| compound | symmetry | method | remark | bulk modulus B0 [GPa] | experiment |
|---|---|---|---|---|---|
| Sn4NiIr | R-3m | PET-OMat-S (machine-learned potential) | - | 89 | - |
| YTiAl4 | F-43m | HISS | - | 103 | - |
| NiCsH | Cmcm | PBEsol | - | 21 | - |
| AlCuNi | Amm2 | SevenNet-l3i5 (machine-learned potential) | - | 120 | - |
| TiNbMoCu5 | P4/mmm | PET-OMat-S (machine-learned potential) | - | 154 | - |
| InAl6Sb7 | R3m | PBEsol | - | 52 | - |
| CuIrLa | P-6m2 | GAM | doubtful: it relaxed to a cell whose proportions differ from the given one's by over 8% | 77 | - |
| Sn4Au2Pd | R-3m | PBEsol | - | 89 | - |
| CuWNi2 | P4/mmm | PET-OMAD-S (machine-learned potential) | - | 212 | - |
| InIr2W | P4/mmm | PBEsol | - | 254 | - |
| Cd2Mg2STeSe2 | Amm2 | PET-MAD-S 1.6 (machine-learned potential) | - | 46 | - |
| Ti4CN3 | I4/mmm | PBEsol | - | 292 | - |
| GaZnZrCa | F-43m | PBEsol | - | 74 | - |
| Zn2PdAg | P4/mmm | PET-OMAD-S (machine-learned potential) | doubtful: it relaxed to a cell whose proportions differ from the given one's by over 8% | 132 | - |
| B1 sodium bromide | - | PBEsol | - | 22 | bulk modulus 20.3 GPa (isothermal, static compression) |
| In2Ga2P3Sb | Cmm2 | r2SCAN | - | 67 | - |
| CuTa | P-6m2 | vdW-DF | - | 150 | - |
| AgZnCaBa | Amm2 | PBEsol | - | 27 | - |
| InZn2PN4 | Pmn2_1 | PBEsol | - | 177 | - |
| RuNiCu | P3m1 | PBEsol | - | 235 | - |
| Ta2V3Co | R-3m | PET-OMat-S (machine-learned potential) | - | 198 | - |
| Pd4S3O | I-42m | r2SCAN | - | 121 | - |
| ZrLaSbO6 | P312 | MACE-MPA-0 (machine-learned potential) | - | 120 | - |
| SrAl2S4 | I422 | HISS | - | 40 | - |